First-principles data

Calculations on the Σ21 (4-21)[11-2] symmetric tilt grain boundary in bcc W with RPBE (remark: the same calculation in r2SCAN missed its lab check) yield an excess energy of the grain boundary per unit area of 2.529 J m-2.
Calculations on vacancy-mediated Ta diffusion in Mo2N (I41/amd, #141) (on the Mo sublattice, in a pair with one Mo vacancy) with optB86b-vdW on r2SCAN geometries (remark: not checked against measurements; the host's order may not be its lowest; the perfect host can distort, which makes this less sure; a lower path may be missing; activation energies built on it missed their lab check) yield a migration barrier Em (∥ [100]) of 2.63 eV and an energy of the highest solute–vacancy exchange transition state above the lowest-energy solute–vacancy pair of 1.88 eV.
With r2SCAN+rVV10, we obtain for a gain peak (mostly the symmetric B-H stretch of BH2 bonded to two Si) in the infrared difference spectrum (after less before, reacting groups only, field normal to the surface, 20 cm-1 line width) of the step BH3(g) + H* → BH2* + H2(g) (at a surface Si atom) on H-covered Si(001)-2×1 (2.4 nm² cell) (remark: not checked against measurements; this method's intensities are noisy on Si and Ge, and weak ones by twofold or more; the product may have lower forms) an IR intensity gained per cell (single-line equivalent at equal height) of 13 km/mol.
With ωB97M-V//ωB97X-D3(BJ), we obtain for the gas-phase dissociation Ni(EtCp)(OH) → Ni(EtCp) + OH (remark: not checked against measurements) a 0 K bond dissociation energy of 4.03 eV.